DFT results

[DFT-r2SCAN] BaPr2PdO5 in P4/mbm: nearest neighbours (Pd–O) = 2.00 Å, nearest neighbours (Pr–O) = 2.34 Å, nearest neighbours (Ba–O) = 2.97 Å
[DFT-r2SCAN] orthorhombic RbNd2CuS4 in Cmcm, no. 63: nearest neighbours (Cu–S) = 2.34 Å, nearest neighbours (Nd–S) = 2.78 Å, nearest neighbours (Rb–S) = 3.28 Å
[DFT-r2SCAN] SrS2O7 in P-1: nearest neighbours (S–O) = 1.44 Å, nearest neighbours (Sr–O) = 2.48 Å
[r2SCAN+U] delafossite palladium cobaltate: nearest neighbours (Co–O) = 1.90 Å, nearest neighbours (Pd–O) = 1.99 Å
[r2SCAN+rVV10] rhombohedral NaZr2AsTe2 in R-3m, no. 166: nearest neighbours (Zr–As) = 2.70 Å, nearest neighbours (Zr–Te) = 2.96 Å, nearest neighbours (Na–Te) = 3.15 Å
[r2SCAN+rVV10] orthorhombic ScTe2 in Immm, no. 71: nearest neighbours (Sc–Te) = 2.88 Å, nearest neighbours (Te–Te) = 2.94 Å
[r2SCAN+rVV10] orthorhombic EuAl2Se4 in Cccm, no. 66: nearest neighbours (Al–Se) = 2.38 Å, nearest neighbours (Eu–Se) = 3.20 Å
[r2SCAN+rVV10] orthorhombic CaLaCuSe3 in Cmcm, no. 63: nearest neighbours (Cu–Se) = 2.44 Å, nearest neighbours (La–Se) = 2.97 Å, nearest neighbours (Ca–Se) = 3.00 Å
[r2SCAN+U] AgMnF6 in P-1: nearest neighbours (Mn–F) = 1.78 Å, nearest neighbours (Ag–F) = 2.11 Å
[DFT-r2SCAN] monoclinic BaGe(AsO4)2 in C2/m, no. 12: nearest neighbours (As–O) = 1.66 Å, nearest neighbours (Ge–O) = 1.85 Å, nearest neighbours (Ba–O) = 2.76 Å
[DFT-r2SCAN] monoclinic MgBe2Se3 in Cc, no. 9: nearest neighbours (Be–Se) = 2.23 Å, nearest neighbours (Mg–Se) = 2.52 Å
[DFT-r2SCAN] orthorhombic Cu2SnO3 in Imm2, no. 44: nearest neighbours (Cu–O) = 1.96 Å, nearest neighbours (Sn–O) = 1.99 Å
[r2SCAN+U] monoclinic Ca2MnRhO6 in P2_1/m, no. 11: nearest neighbours (Mn–O) = 1.92 Å, nearest neighbours (Rh–O) = 1.96 Å, nearest neighbours (Ca–O) = 2.28 Å
[DFT-r2SCAN] tetragonal BaSrAg2Se2F2 in P4mm, no. 99: nearest neighbours (Sr–F) = 2.50 Å, nearest neighbours (Ba–F) = 2.65 Å, nearest neighbours (Ag–Se) = 2.77 Å
[DFT-r2SCAN] monoclinic LaCrN3 in C2/c, no. 15: nearest neighbours (Cr–N) = 1.63 Å, nearest neighbours (La–N) = 2.42 Å
[DFT-r2SCAN] orthorhombic Ba2Mg2B2TeO10 in Cmce, no. 64: nearest neighbours (B–O) = 1.36 Å, nearest neighbours (Te–O) = 1.91 Å, nearest neighbours (Mg–O) = 2.09 Å, nearest neighbours (Ba–O) = 2.64 Å